C4H7N3O3 in P21/c / hybrid DFT (HSE06) / calculated band gap 5.30 eV
BiMg2AlO6 in R3 / hybrid DFT (HSE06) / calculated band gap 3.06 eV
C8H12CuN2O8S2 in P21/c / hybrid DFT (HSE06) / calculated band gap 4.23 eV
C7H8N2OS in P21/c / hybrid DFT (HSE06) / calculated band gap 4.44 eV